When an O atom (neighbours Zn at 1.85 Å (which has 3 O), Ga at 1.90 Å (5 O), Ga at 1.95 Å (4 O); 3.53 Å from the defect) at an O vacancy (charge 0; the missing O was bonded to 1 In, 1 Ga and 1 Zn; nearest metals Ga at 1.5 Å, In at 1.9 Å, Zn at 3.0 Å, Zn at 3.4 Å and Zn at 3.7 Å) in a-InGaZnO4 (low density, 5.24 g/cc) (broadening width 1 eV, energies corrected to reproduce the experimental peak in ZnO) is calculated with LAK with a full core hole on r2SCAN geometries (remark: not checked against measurements; a learned potential made the glass), the peak cross-section of the O K-edge absorption (1st of 4 peaks) is 1.03 Mb, the peak cross-section of the O K-edge absorption (2nd of 4 peaks) is 0.94 Mb, the peak cross-section of the O K-edge absorption (3rd of 4 peaks) is 0.71 Mb and the peak cross-section of the O K-edge absorption (4th of 4 peaks) is 0.43 Mb.